First-principles data

HSEsol gives Tl₃NbSe₄ (thallium niobium selenide) [I4̄3m] a calculated least direct gap of 2.57 eV, a calculated band gap with spin-orbit coupling of 2.18 eV, a density of 7.09 g/cm³ and an energy above competing phases of 0 meV/atom.